When orthorhombic Nb6AlGaC2 in Amm2, No. 38 ((010)-plane biaxial strain: +3%, cell clamped out of plane) is calculated with r2SCAN meta-GGA, the elastic strain energy is 34.17 meV per atom and the mean in-plane stress (negative in compression) is 11.35 GPa.